crystal  symmetry  case  method  density of electronic states g(E) within roughly 0.4 eV on either side of the Fermi level [states/eV per atom]  E_strain [meV atom⁻¹]  average in-plane stress (tensile positive) [GPa]
Cr2WMoN4  P3m1  +1.6% biaxial strain in the (0001) plane  LDA  0.571  10.90  11.97